HSE06 on r2SCAN geometries run on SiC in P6₃mc, N_C at the C core of the Frank partial bounding an intrinsic stacking fault, 4H polytype, b = 1/4[0001], line direction ⟨11-20⟩, fault plane (0001), lowest-energy core found, one defect every 12.3 Å along the line (remark: the same calculation in r2SCAN missed its lab check in Si) finished: defect–dislocation binding energy for q = +1, positive for attraction = 0.83 eV